LAK with a full core hole on r2SCAN geometries run on low-density a-InGaZnO4 model with ρ = 5.53 g·cm⁻³, O atom (neighbours Ga at 1.81 Å (which has 4 O), Zn at 1.92 Å (4 O), In at 2.17 Å (4 O); 3.32 Å from the defect) at an O vacancy (charge 0; the missing O was bonded to 2 In and 1 Ga; nearest metals In at 1.5 Å, Ga at 1.7 Å, In at 2.5 Å, Zn at 3.2 Å and In at 3.5 Å), broadening = 1 eV, energy calibrated to expt. ZnO peak (remark: not checked against measurements; a learned potential made the glass) finished: oxygen K-edge photoabsorption cross section at peak 1 of 3 = 1.10 Mb, σ_peak (O K-edge, 2nd of 3 peaks) = 0.57 Mb, peak absorption cross section σ_peak at the oxygen K edge (3rd peak out of 3) = 0.53 Mb